Calculated properties

Mn2SbTi in Fm-3m, no. 225
functional: PET-OMat-S (machine-learned potential)
bulk modulus: 178 GPa